zirconium(IV) molybdate [Pmn21, No. 31], +2% uniaxial strain along [010] by r2SCAN → first-shell Zr bond distance (max.) 2.113 Å, avg. transverse strain εT -0.495 %